formula, case, functional, remark, result
a shorted capacitor of wurtzite AlN (0001) between W(110) electrodes, "8 cation planes thick, bcc W strained to fit the film, abrupt single-domain model, polarized from bottom to top, with one N moved from the film's outermost layer into the electrode at the top interface, one per 42 Å², neutral cell", RPBE on r2SCAN+rVV10 geometries, not checked against measurements, energy cost of moving the N atom from the film into the electrode 3.18 eV
zero-bias junction of w-AlN(0001) with O-terminated IrO2(101) on both sides, "8 cation planes thick, rutile IrO2 strained to fit the film, single domain, polarized from bottom to top, with one N moved from the film's outermost layer into the electrode at the top interface, one per 50 Å², neutral cell", LDA on r2SCAN+rVV10 geometries, not checked against measurements; an electrode reconstructed; the vacancy moved or changed its form; the defect is spread over several sites, energy cost of moving the N atom from the film into the electrode -0.57 eV
wurtzite AlN(0001) thin film sandwiched between MoSi2(110) electrodes under short-circuit conditions, "8 cation planes thick, tetragonal MoSi2 strained to fit the film, abrupt single-domain model, polarized from bottom to top, with one N moved from the film's outermost layer into the electrode at the bottom interface, one per 75 Å², neutral cell", r2SCAN+rVV10, not checked against measurements; an electrode reconstructed, energy cost of moving the N atom from the film into the electrode 3.60 eV; net electrons gained by the bottom electrode's host atoms from the defect (QTAIM) 0.04; net electrons gained by the top electrode's host atoms from the defect (QTAIM) 0.05; Bader charge of the moved N -1.81 e; depth of the moved N past the electrode's first metal plane 0.66 Å